First-principles data

* monoclinic MgZn3O4 in Cm: DFT (PBEsol) mean bond length at the Zn site for 4-fold coordination 1.978 Å, mean bond length at the Mg site for 4-fold coordination 1.967 Å